DFT results

GLLB-SC run on LiI [P63/mmc] (remark: doubtful) finished: reciprocal of the direction-averaged inverse hole effective mass = 0.940 mₑ
DFT-PBEsol run on Sc2BiAlO6 [R3] finished: reciprocal of the direction-averaged inverse hole effective mass = 6.370 mₑ
DFT-PBE run on LaYGa2O6 [R32], 10 GPa finished: reciprocal of the direction-averaged inverse hole effective mass = 1.614 mₑ
DFT-PBE run on ScBi2AlO6 [R3] (remark: doubtful) finished: reciprocal of the direction-averaged inverse hole effective mass = 1.899 mₑ
MS2 run on Sc2LaAlO6 [R3] (remark: doubtful) finished: reciprocal of the direction-averaged inverse hole effective mass = 2.044 mₑ
r2SCAN+rVV10 run on CdZn4S3Se2 [R3m] finished: reciprocal of the direction-averaged inverse hole effective mass = 0.413 mₑ
mBJ run on AlGa2P3 [I-4m2], (001) plane strained biaxially by +2% finished: reciprocal of the direction-averaged inverse hole effective mass = 0.341 mₑ
DFT (LDA) run on hexagonal Y2O2S [P-3m1] finished: reciprocal of the direction-averaged inverse hole effective mass = 0.970 mₑ
GFN1-xTB (tight binding) run on ordered MoS0.5Se1.5, sheet, +1.6% in-plane biaxial strain finished: reciprocal of the direction-averaged inverse hole effective mass = 1.577 mₑ, strain energy = 4.898 meV/atom, mean in-plane 2D stress (positive = tensile) = 1.480 N/m
DFT-PBE run on GeSi5N8 [Pm] finished: reciprocal of the direction-averaged inverse hole effective mass = 1.110 mₑ
DFT-PBE run on Ge5Si9 [R3m], (10-10) plane strained biaxially by +1.5% (remark: doubtful: the gap is so narrow that the bands may be inverted) finished: reciprocal of the direction-averaged inverse hole effective mass = 0.142 mₑ
r2SCAN+rVV10 run on BaK2S2 [P-3m1], -0.5% uniaxial deformation along [11-20] (remark: doubtful) finished: reciprocal of the direction-averaged inverse hole effective mass = 2.575 mₑ
RPBE run on MgInAlO4 [R3m] finished: reciprocal of the direction-averaged inverse hole effective mass = 2.620 mₑ
TPSS run on CdTiNSb [P3m1] finished: reciprocal of the direction-averaged inverse hole effective mass = 0.984 mₑ
DFT-r2SCAN run on MgLaScO4 [I4mm], with the lattice vectors of MgLaLuO4 (remark: doubtful) finished: reciprocal of the direction-averaged inverse hole effective mass = 1.855 mₑ
DFT (LDA) run on Cd3In2GeO8 [Cm], -2% uniaxial strain along [100] finished: reciprocal of the direction-averaged inverse hole effective mass = 3.895 mₑ, strain energy = 2.493 meV/atom, axial stress under uniaxial loading (tensile positive) = -2.926 GPa